[DFT (PBEsol)] Al₃NPAs (space group P3m1): second-order elastic constant C44 = 36.95 GPa, ν_H = 0.323, Vickers hardness H_V from an empirical formula = 5.708 GPa, polycrystalline longitudinal sound velocity = 6.760 km/s, aggregate shear-wave velocity V_S = 3.456 km/s, Debye temperature from elastic wave velocities = 443.5 K
[DFT (PBEsol)] MnZn (space group Pm3̄m), neutral V(Mn) center, simulation box of 32 atoms: DOS within ~0.4 eV of E_F = 0.618 states/eV per atom, spin polarization P close to the Fermi level = -40.37 %, total magnetic moment per cell = 42.06 μB, largest on-site spin moment = 2.923 μB